DFT results

(21-30) 180° domain wall in wurtzite SiC, IDB*-type boundary kinked every 2½ cells, advancing by displacement of its kinks, biaxially strained by -4% in the plane normal to the polar axis by GGA-PBEsol (remark: not checked against measurements) -> DW energy 649.9 mJ/m², domain-wall migration barrier per unit area 454.7 mJ/m², polarization difference across the domain wall 420.9 μC cm⁻²